Computed values

amorphous Na2Si2O5, one H2 molecule / transition-state theory on r2SCAN+rVV10 (remark: not checked against measurements; a learned potential made the glass; uncertain by an order of magnitude or more; a real film may be far more permeable; in some cells the top is approximate, as no saddle converged, or one of the path's saddles is unconfirmed, so the barrier may be too low, or a lower path may be missing) / median log10 gas permeability over 5 cells (mol·m⁻¹·s⁻¹·Pa⁻¹, dilute limit, 25 °C) -25.5 / median log10 gas permeability over 5 cells (mol·m⁻¹·s⁻¹·Pa⁻¹, dilute limit, 200 °C) -21.0 / median log10 gas permeability over 5 cells (mol·m⁻¹·s⁻¹·Pa⁻¹, dilute limit, 400 °C) -18.8
single Cu adatom at a triangular-microfacet step edge (B step) on the (0001) face of Zr / transition-state theory on r2SCAN+rVV10 with PBEsol's prefactor (remark: this method missed its lab check on barriers; the slab's magnetism may be an artefact) / k_edge per path for hopping along the step foot (T = 25 °C) 1.5e+07 s⁻¹ / k_edge per path for hopping along the step foot (T = 100 °C) 1.6e+08 s⁻¹ / k_edge per path for hopping along the step foot (T = 250 °C) 2.2e+09 s⁻¹ / k_edge per path for hopping along the step foot (T = 400 °C) 9.8e+09 s⁻¹
gaseous Ru(allyl)(CO)2, name: (allyl)dicarbonylruthenium / G0W0@ωB97X-D3(BJ)//ωB97X-D3(BJ) (remark: not checked against measurements) / BE of occupied level 13 (levels counted from the highest, degeneracies grouped) 18.5 eV / BE of occupied level 14 (levels counted from the highest, degeneracies grouped) 18.6 eV / BE of occupied level 15 (levels counted from the highest, degeneracies grouped) 18.9 eV / BE of occupied level 16 (levels counted from the highest, degeneracies grouped) 22.0 eV / BE of occupied level 17 (levels counted from the highest, degeneracies grouped) 25.4 eV / BE of occupied level 18 (levels counted from the highest, degeneracies grouped) 34.3 eV
Si3H8_ads + Br_ads → SiH3SiH2SiH2_ads + HBr_ads on mixed Mo/Si-terminated tetragonal MoSi2(110) / RPBE//rev-vdW-DF2 (remark: an adsorbate has partly split) / ΔE‡ from the separately adsorbed reactants 1.21 eV
centrosymmetric orthorhombic (Pbcn) HfO2 with Al dopants on 6.25% and V dopants on 6.25% of the metal sites, fully relaxed, single Hf28Al2V2O64 SQS / r2SCAN+rVV10 (remark: not checked against measurements) / ΔE vs. Pca2_1 3.8 meV per formula unit
amorphous InZnO_x (In/Zn = 1/2), O atom (bonded to 2 In and 2 Zn; 2.53 Å from the defect) at interstitial H (charge +1; as a hydroxyl; nearest metals Zn at 2.3 Å, In at 2.5 Å, In at 2.6 Å, In at 2.8 Å and In at 2.9 Å) / r2SCAN (remark: such values missed their lab check; a learned potential made the glass) / C_Q(¹⁷O) 2.35 MHz / electric field gradient asymmetry parameter 0.82
Al(CH3)/Ir(100), periodic surface cell of 1.19 square nanometres / rev-vdW-DF2 (remark: lies above a mixture of thinner and denser layers in rev-vdW-DF2) / φ (coverage 3.4 nm⁻²) 5.21 eV / adsorbate Bader charge, averaged over the adlayer, at 3.4 adsorbates/nm² 1.36 e / φ (coverage 5.0 nm⁻²) 5.13 eV / adsorbate Bader charge, averaged over the adlayer, at 5.0 adsorbates/nm² 1.36 e
Mg-doped tetragonal (P42/nmc) Hf0.5Zr0.5O2 with Mg on 6.25% of cation sites and compensating vacancies on 3.12% of O sites, coherent with the (111) plane of the polar phase at +2% biaxial strain, in its own most stable orientation, one SQS supercell (Hf15Zr15Mg2O62) / LDA (remark: the same calculation in r2SCAN+rVV10 missed its lab check; the tetragonal cell is distorted, and is tetragonal only on average) / energy above the polar Pca2_1 film -21.0 meV per formula unit
alpha-Al2O3, W-on-Al substitution (W(Al)), spin state with total moment 0 μB for defect charge -3 and 1 μB for defect charge -4 / r2SCAN (remark: one charge is never the lowest (negative U); an unsure charge correction; a lower state was found) / mass-weighted atomic displacement between the relaxed -3 and -4 charge states 9.64 amu^½ Å / peak atomic displacement for the -3/-4 charge-state pair 1.27 Å
Ru(PF3)2 on Ru/Si-terminated RuSi(110) (CsCl type) with 6.2 P/nm² precoverage, periodic surface cell of 0.97 square nanometres / r2SCAN+rVV10//rev-vdW-DF2 (remark: the same calculation in rev-vdW-DF2 missed its lab check on clean surfaces; the surface itself rearranges; the layer rearranges into a higher form than its reference, and a lower one may exist) / E_f (vs. Ru(s), HF(g), PH3(g), H2(g)) -5.27 eV / ΔE_ads relative to the clean surface (positive = weaker adsorption) -0.08 eV
Zn substituting for Al at the Σ3 (112)[1-10] symmetric tilt grain boundary in CsCl-type RhAl, one solute atom per 0.87 nm² / RPBE (remark: not checked against measurements) / Rice-Wang ΔW_sep per solute, most favorable free-surface site on either side of the fracture (< 0 embrittling) -0.16 eV
the reaction cyclo[C(CH)CHCHCHCH]* → cyclo[C(C)CHCHCHCH]* + H* on Si-terminated HfSi(210) (axes b < c < a) / rev-vdW-DF2 (remark: not checked against measurements) / reaction energy with each species adsorbed separately 0.24 eV
lone Fe adatom at a square-microfaceted A step on Co(0001) / r2SCAN+rVV10 (remark: this method missed its lab check on metal adatoms) / adsorption energy at the step foot, relative to the free atom (negative = bound) -4.647 eV
dissociation of adsorbed SiH2I2 into SiH2I* and I* on Si-terminated CoSi2(111) bearing 1.8 PF3 per nm², periodic surface cell of 1.12 square nanometres / harmonic transition-state theory on rev-vdW-DF2 (remark: this method missed its lab check on clean surfaces' barriers) / log10 of the rate constant of the forward reaction in s⁻¹ at 200 °C 6.6 / log10 of the rate constant of the forward reaction in s⁻¹ at 300 °C 7.6 / log10 of the rate constant of the forward reaction in s⁻¹ at 400 °C 8.3 / log10 of the reverse rate constant in s⁻¹ at 300 °C, per site at unit coverages -1.9
HfN (space group Fm-3m), free-standing (111) nanofilm (thickness 2.99 nm), conduction along [1-21] at 300 K, 23 layers of atoms, each face ending in hafnium / PBEsol + non-self-consistent spin-orbit coupling on rescaled r2SCAN geometries (remark: not checked against measurements; a slightly lower magnetic state may exist) / ballistic conductance per unit width at E − E_F = -0.2 eV 24.3 G₀/nm / ballistic conductance per unit width at E − E_F = -0.1 eV 25.1 G₀/nm / ballistic conductance per unit width at E − E_F = +0.1 eV 25.6 G₀/nm / ballistic conductance per unit width at E − E_F = +0.2 eV 26.9 G₀/nm
clean Ge(111)-2×2 with adatoms, neutral Pb atom on Ge's site, 1.66 nm² cell / HSE06-D3(BJ)//r2SCAN+rVV10 (remark: r2SCAN+rVV10 missed its lab check) / E_seg (layer 6 → adatom site), negative if favorable -1.25 eV / layer-6-to-top-layer segregation energy at an adatom-bearing site, negative if favourable -0.58 eV / segregation energy from the sixth atomic layer to the top atomic layer (a threefold site), negative if favourable -0.82 eV / subsurface segregation energy from layer 6 to layer 2, negative if favored -0.41 eV / E_seg (layer 6 → layer 3), negative if favorable -0.21 eV
rutile SnO2, Ag(i) migration, path: the lowest for long-range travel along one line, charge +1 / HSE06 (remark: not checked against measurements) / migration energy ΔE_m 0.13 eV / pressure derivative of the migration barrier, dE_m/dP 1.1 Å³ / strain derivative of the migration barrier for biaxial strain in the (001) plane (tensile positive) -28 meV/% / (∂E_m/∂ε)_min over orientations, uniaxial stress along [100], tension positive -17 meV/% / max. dE_m/dε over orientations (uniaxial stress ∥ [100], tensile ε > 0) 5 meV/%
orthorhombic Sb2S3, Cl-on-S substitution (Cl(S)), at the 4c position, 3 × Sb at ⟨d⟩ = 2.75 Å, Δμ = 0 for every species exchanged, relative to its elemental phase / HSE06 (remark: not checked against measurements) / formation energy with the Fermi level at midgap -0.74 eV / thermodynamically stable charge state at E_F = E_VBM + E_g/2 1 e / formation energy in the +1 charge state with the Fermi level at the valence band maximum -1.66 eV / formation energy in the -1 charge state with the Fermi level at the valence band maximum 1.26 eV
transfer of CdBr2 from the crystal to the gas phase, layered structure, space group R-3m, 1 formula unit per primitive cell / rev-vdW-DF2 (remark: this method missed its lab check on differences between like compounds; the volume may be wrong, to judge by measurements) / zero-point energy contribution to the sublimation enthalpy -1.5 kJ/mol
monoclinic HfO2, In–Y defect pair (In(Hf)–Y(Hf)), charge -1, spin 1/2, about C1 symmetry, nucleus: In with 7 O at 2.08 to 2.50 Å, part of the defect, 2.5 Å from the atom with the most spin / HSE06 (remark: this charge is never the stable one; the isotropic part lacks core polarization) / ¹¹⁵In hyperfine A-tensor eigenvalue with the smallest absolute value -113 MHz / principal ¹¹⁵In hyperfine coupling constant of intermediate magnitude -118 MHz / largest-magnitude principal component of the indium-115 hyperfine interaction -121 MHz
amorphous Ga-Zn oxide (Ga:Zn = 1:5), Zn atom (bonded to 4 O; 3.88 Å from the defect) at an O vacancy (charge 0; the missing O was bonded to 1 Ga and 3 Zn; nearest metals Ga at 1.4 Å, Zn at 1.7 Å, Zn at 2.0 Å, Zn at 2.3 Å and Zn at 3.4 Å) / HSE06 on r2SCAN geometries (remark: such values missed their lab check; a learned potential made the glass) / C_Q(⁶⁷Zn) -19.0 MHz
gas-phase dissociation ZrH(iPr)3⁻ (rearranged) → ZrH(iPr)2 + iPr⁻ / ωB97M-V//ωB97X-D3(BJ) (remark: not checked against measurements) / fragmentation energy at 0 K 3.31 eV
cleavage of the Si–Ge bond by aqueous HF2⁻ in the Si(GeH3)(OH)2-GeH3 cluster model of SiGe, plus 2 explicit H2O, etchant conc. 1 M, proceeding associatively / ωB97M-V/C-PCM//B3LYP-D4 (remark: this method missed its lab check; ωB97M-V's barriers for Ge and SiGe are far above those from measured etch rates) / ΔG‡(25 °C, largest rise from reactants or any earlier minimum) 45.5 kJ/mol / log10 of the pseudo-first-order Eyring rate constant per bond in s⁻¹ at 25 °C and 1 mol/L etchant 4.8
TaN(100) (cubic, clean, distorted), surface Ta atom (bonded to 5 N, and to Cl and Mo of the adsorbate; 0.4 Å below the adsorbate-free surface's top heavy atom; one of 2 alike) beside intact adsorbed MoCl5, areal coverage of 0.65 per square nanometer / r2SCAN ΔSCF on r2SCAN+rVV10 geometries (remark: its lab check passed, but had no case like this; the thin slab distorts; the surface is metastable, as it has a lower form; may be in another magnetic state; the slab is probably too thin, so it may be 0.4 eV off) / Ta 4f7/2 CLS relative to the substrate component 0.09 eV / Ta 4f7/2 CLS in the initial-state approximation, relative to the substrate peak -0.04 eV / ΔBE_final(Ta 4f7/2) vs. substrate peak 0.13 eV